compound & symmetry & functional & ρ × λ (worst axis) [×10⁻¹⁶ Ω m²] \\
\hline
Ca$_{5}$Ir$_{19}$Si$_{12}$ & P$\bar{6}$2m, no. 189 & r²SCAN & 49.0 \\
La$_{8}$Ag$_{2}$Ga & C2/m, no. 12 & r²SCAN & 28.6 \\